Computed values

When the (0001) surface plane of LiCuAl [P-3m1, no. 164] is calculated with r²SCAN, the WF is 3.09 eV. We ran r²SCAN on the (101) surface of SrLaNiCu2 [Cmcm] (no spin) and found that its WF is 2.88 eV.